First-principles data

Task: estimate the HSE06 ΔSCF on r2SCAN+rVV10 geometries result for a surface Hf atom (bonded to 6 O, and to O of the adsorbate; 1.3 Å below the adsorbate-free surface's top heavy atom) beside intact adsorbed CO2 on bare m-HfO2(-111) surface (0.76 nm⁻² coverage) (remark: its lab check passed, but had no case like this; its calibration, in a metal, may not carry over; less sure for a transition metal in a compound).
Answer: core-level Hf 4f7/2 binding energy (from the vacuum level of the adsorbate-free surface, calibrated to one measured line) 21.68 eV